First-principles data

GGA-PBE gives HfBa₂O₄ (I4/mmm) a bulk modulus K of 110 GPa.
GGA-PBEsol gives In3Al4P3As4 (R3m) (-0.8% biaxial strain in the (0001) plane) a computed VBM–CBM gap of 0.79 eV.